Task: estimate the r2SCAN meta-GGA result for MgPb2SnSe2S2 (Cm) (1 + 1 superlattice).
Answer: conduction-band effective mass 0.25 m0

Task: estimate the r2SCAN meta-GGA result for SrNi2GaSi (P4/nmm).
Answer: volume 17 Å^3/atom